| compound | system | theory | remark | result |
|---|---|---|---|---|
| amorphous SiO2 bearing 4.1 silicon-bound CH3 groups per square nanometer | C atom (in a molecule with no bond to the surface; bonded to 3 H and N; one of 6 alike) of intact adsorbed HfCp(NMe2)3, adsorbed at an areal density of 0.69/nm² | HSE06 ΔSCF on r2SCAN+rVV10 geometries | its lab check passed, but had no case like this; one small patch, and a learned potential made the glass | core-level C 1s binding energy (from the vacuum level of the adsorbate-free surface, calibrated to one measured line) 289.91 eV |
| bare Ru(0001) | C atom (in C8H10O2Ru; bonded to 2 H, C and Ru; one of 2 alike) of the adsorbed product of the step Ru(dmbd)(CO)3 → Ru(dmbd)(CO)2* + CO* (dmbd = 2,3-dimethylbutadiene), coverage 0.99 per nm² | PBEsol ΔSCF on r2SCAN+rVV10 geometries | its lab check passed, but had no case like this; the product may have lower forms; a charge-transfer final state, so the main line may lie higher | core-level C 1s binding energy (from the Fermi level, calibrated to one measured line) 283.71 eV |
| uncovered (110) face of molybdenum | C atom (bonded to H, 2 C and Hf; one of 5 alike) of intact adsorbed HfCp(NMe2)3, adsorbed at an areal density of 0.89/nm² | PBEsol ΔSCF on r2SCAN+rVV10 geometries | its lab check passed, but had no case like this; the hole is probably overscreened in this small cell; a charge-transfer final state, so the main line may lie higher | core-level C 1s binding energy (from the Fermi level, calibrated to one measured line) 285.28 eV |
| bare Pt(111) | C atom (in C8H10O2Ru; bonded to O and Ru, and to Pt of the surface; one of 2 alike) of the adsorbed product of the step Ru(dmbd)(CO)3 → Ru(dmbd)(CO)2* + CO* (dmbd = 2,3-dimethylbutadiene), coverage 0.94 per nm² | RPBE ΔSCF on r2SCAN+rVV10 geometries | its lab check passed, but had no case like this; the program warned about the relaxation's electronic state; the product may have lower forms | core-level C 1s binding energy (from the Fermi level, calibrated to one measured line) 285.71 eV |
| β-Si3N4(0001) with 6.0 NH2 and 6.0 NH per nm² | C atom (in C2H9N2Si; bonded to 3 H and N; one of 2 alike) of the adsorbed product of the step N-SiH(NMe2)2* + NH3 → N-SiH(NH2)(NMe2)* + HNMe2 (earlier: SiH(NMe2)3 binds at N-H and loses NMe2 as HNMe2), coverage 0.67 per nm² | r2SCAN ΔSCF on r2SCAN+rVV10 geometries | its lab check passed, but had no case like this; the product may have lower forms | core-level C 1s binding energy (from the vacuum level of the adsorbate-free surface, calibrated to one measured line) 289.98 eV |
| TiSi2(001) (Strukturbericht C54, clean surface) | C atom (in C4F5; bonded to 2 F and 2 C; one of 2 alike) of reacted octafluorocyclobutane (split into F (on Ti), C4F5 (on Ti) and 2 × F (on Si and Ti)), adsorbed at an areal density of 0.64/nm² | r2SCAN ΔSCF on r2SCAN+rVV10 geometries | its lab check passed, but had no case like this; the thin slab distorts; the surface is metastable, as it has a lower form; other products may be lower | core-level C 1s binding energy (from the Fermi level, calibrated to one measured line) 289.06 eV |
| uncovered (111) face of rhodium | C atom (in C2H6Al; bonded to 3 H and Al, and to Rh of the surface) of reacted AlHMe2 (split into C2H6Al (on Rh) and H (on Rh)), adsorbed at an areal density of 1.01/nm² | RPBE ΔSCF on r2SCAN+rVV10 geometries | its lab check passed, but had no case like this; other products may be lower | core-level C 1s binding energy (from the Fermi level, calibrated to one measured line) 283.51 eV |
| hydroxylated monoclinic HfO2(-111), with 2.3 terminal OH and 2.3 bridging OH per nm² | C atom (in C2H6HfN; bonded to 3 H and N; one of 2 alike) of the adsorbed product of the step O-H* + (O)2Hf(NMe2)2* → (O)3Hf(NMe2)* + HNMe2 (earlier: Hf(NMe2)4 binds at O-H and loses NMe2 as HNMe2, then the grafted group loses NMe2 as HNMe2 to another O-H), coverage 0.76 per nm² | PBEsol ΔSCF on r2SCAN+rVV10 geometries | its lab check passed, but had no case like this; the product may have lower forms | core-level C 1s binding energy (from the vacuum level of the adsorbate-free surface, calibrated to one measured line) 290.41 eV |
| bare Cu(111) | C atom (in C2H5; bonded to 3 H and C) of reacted ZnEt2 (split into C2H5Zn (on Cu) and C2H5 (on Cu)), coverage 0.67 per nm² | r2SCAN ΔSCF on r2SCAN+rVV10 geometries | its lab check passed, but had no case like this; other products may be lower | core-level C 1s binding energy (from the Fermi level, calibrated to one measured line) 284.34 eV |
| clean m-ZrO2(-111) | C atom (bonded to 3 F and C; one of 2 alike) of intact adsorbed hexafluoroacetylacetone (enol), adsorbed at an areal density of 0.75/nm² | r2SCAN ΔSCF on r2SCAN+rVV10 geometries | its lab check passed, but had no case like this; at best metastable, as a reacted form is lower | core-level C 1s binding energy (from the vacuum level of the adsorbate-free surface, calibrated to one measured line) 297.28 eV |
| clean (100) surface of silicon with p(2×2) ordering of buckled dimers | C atom (bonded to 3 H and C; one of 2 alike) of intact adsorbed HNEt2, adsorbed at an areal density of 0.85/nm² | r2SCAN ΔSCF on r2SCAN+rVV10 geometries | - | core-level C 1s binding energy (from the vacuum level of the adsorbate-free surface, calibrated to one measured line) 290.66 eV |
| hydroxylated (0001) surface of hexagonal La2O3 with 10.0 OH groups per nm² | C atom (in CH3O3S; bonded to 3 H and S) of the adsorbed product of the step OH* + MeSO3H → O3SMe* + H2O, adsorbed at an areal density of 0.83/nm² | HSE06 ΔSCF on r2SCAN+rVV10 geometries | its lab check passed, but had no case like this; one of several forms of this termination; the surface is metastable, as it has a lower form; the product may have lower forms; a little less sure, as it converged slowly | core-level C 1s binding energy (from the vacuum level of the adsorbate-free surface, calibrated to one measured line) 290.32 eV |
| uncovered (111) face of iridium | C atom (in C8H13Pt; bonded to 3 H and C) of the adsorbed product of the step Pt(MeCp)Me3 → Pt(MeCp)Me2* + Me*, adsorbed at an areal density of 0.98/nm² | PBEsol ΔSCF on r2SCAN+rVV10 geometries | its lab check passed, but had no case like this; the product may have lower forms | core-level C 1s binding energy (from the Fermi level, calibrated to one measured line) 284.34 eV |
| uncovered (110) face of tungsten | C atom (in C4H9S; bonded to 2 H, C and S) of reacted BuSH (split into C4H9S (on W) and H (on W)), adsorbed at an areal density of 0.88/nm² | PBEsol ΔSCF on r2SCAN+rVV10 geometries | its lab check passed, but had no case like this; other products may be lower | core-level C 1s binding energy (from the Fermi level, calibrated to one measured line) 284.96 eV |
| pristine (0001) facet of α-phase Al2O3 | C atom (bonded to H, O and 2 C) of intact adsorbed AlMe2(OiPr), adsorbed at an areal density of 0.73/nm² | r2SCAN ΔSCF on r2SCAN+rVV10 geometries | its lab check passed, but had no case like this; at best metastable, as a reacted form is lower | core-level C 1s binding energy (from the vacuum level of the adsorbate-free surface, calibrated to one measured line) 292.04 eV |
| gaseous pentacarbonyliron (Fe(CO)5) | C atom (bonded to O and Fe; the higher in binding energy of 2 such; one of 2 alike), isolated molecular species | r2SCAN ΔSCF on r2SCAN+rVV10 geometries | - | core-level C 1s binding energy (from the vacuum level, calibrated to one measured line) 294.26 eV; core-level C 1s binding-energy shift (relative to C bonded to 4 H in gaseous CH4) 3.42 eV; initial-state part of the C 1s shift (relative to C bonded to 4 H in gaseous CH4) 4.68 eV; final-state (screening) part of the C 1s shift (relative to C bonded to 4 H in gaseous CH4) -1.26 eV |